Calculations on Ti₃CN₂ in C2/m (Immm atomic arrangement) with PET-OMAD-S (machine-learned potential) yield an energy difference ΔE with respect to the C2/c ordered configuration of 0.553 meV/atom.